DFT results

PBE run on Hf₄P₂Se₃OCl₂, sheet finished: calculated band gap = 0.38 eV